{"compound": "Sn-O scission by HCl(aq) in Sn(CH3)(OH)2-OSn(OH)2CH3 (Sn-oxo resist cluster model)", "system": "3 further explicit waters, etchant at 1 mol/L, its parts already together, a path on which the metal first binds the new group", "method": "ωB97M-V/SMD//B3LYP-D4", "remark": "this method missed its lab check; the metal has fewer neighbors than in many solids, so may react far more easily than its film; the metal may hold too few waters; ωB97M-V's barriers on metals are below measured ones; forms with a further bridge, which can be much lower, were left out", "gas-phase electronic term ΔE‡_gas of the Gibbs energy of activation at 25 °C [kJ mol⁻¹]": 19.4, "continuum solvation contribution to ΔG‡ at 25 °C [kJ mol⁻¹]": 16.4, "zero-point component ΔE_ZPE of the Gibbs activation energy at 25 °C [kJ mol⁻¹]": -6.4, "finite-temperature enthalpy correction to the Gibbs free energy barrier (without ZPVE) at 25 °C [kJ mol⁻¹]": -2.7, "contribution of the entropy of activation to ΔG‡ at 25 °C (−TΔS‡) [kJ mol⁻¹]": 5.2}
{"compound": "aqueous cleavage of the Sn-O bond of Sn(OH)3-OIn(OH)2(H2O) (a cluster model of an oxide of In, Ga, Zn or Sn, such as IGZO or ITO) by HF2⁻", "system": "3 further explicit waters, etchant at 1 mol/L, a path on which the metal first binds the new group", "method": "ωB97M-V/SMD//B3LYP-D4", "remark": "this method missed its lab check; the metal has fewer neighbors than in many solids, so may react far more easily than its film; the metal may hold too few waters; ωB97M-V's barriers on metals are below measured ones; forms with a further bridge, which can be much lower, were left out", "gas-phase electronic term ΔE‡_gas of the Gibbs energy of activation at 25 °C [kJ mol⁻¹]": 27.6, "continuum solvation contribution to ΔG‡ at 25 °C [kJ mol⁻¹]": 25.1, "zero-point component ΔE_ZPE of the Gibbs activation energy at 25 °C [kJ mol⁻¹]": 0.3, "finite-temperature enthalpy correction to the Gibbs free energy barrier (without ZPVE) at 25 °C [kJ mol⁻¹]": -0.9, "contribution of the entropy of activation to ΔG‡ at 25 °C (−TΔS‡) [kJ mol⁻¹]": 2.1}
{"compound": "the aqueous oxidation of the Si-H bond of Si(BH3⁻)(SiH3)(OH)-H (a cluster model of silicon with boron) by HO2⁻", "system": "3 further explicit waters, etchant at 1 mol/L, multistep oxidation", "method": "ωB97M-V/SMD//B3LYP-D4", "remark": "this method missed its lab check; continuum solvation is poor at so high a charge", "gas-phase electronic term ΔE‡_gas of the Gibbs energy of activation at 25 °C [kJ mol⁻¹]": 228.7, "continuum solvation contribution to ΔG‡ at 25 °C [kJ mol⁻¹]": -194.0, "zero-point component ΔE_ZPE of the Gibbs activation energy at 25 °C [kJ mol⁻¹]": 4.7, "finite-temperature enthalpy correction to the Gibbs free energy barrier (without ZPVE) at 25 °C [kJ mol⁻¹]": -1.0, "contribution of the entropy of activation to ΔG‡ at 25 °C (−TΔS‡) [kJ mol⁻¹]": 53.8}
{"compound": "aqueous hydrolysis of Si(OH)F2-OH at the Si–O linkage", "system": "3 further explicit waters, in pure water, associative path", "method": "ωB97M-V/SMD//B3LYP-D4", "remark": "this method missed its lab check; a lower path may exist", "gas-phase electronic term ΔE‡_gas of the Gibbs energy of activation at 25 °C [kJ mol⁻¹]": 78.5, "continuum solvation contribution to ΔG‡ at 25 °C [kJ mol⁻¹]": -57.3, "zero-point component ΔE_ZPE of the Gibbs activation energy at 25 °C [kJ mol⁻¹]": 4.3, "finite-temperature enthalpy correction to the Gibbs free energy barrier (without ZPVE) at 25 °C [kJ mol⁻¹]": -2.3, "contribution of the entropy of activation to ΔG‡ at 25 °C (−TΔS‡) [kJ mol⁻¹]": 45.5}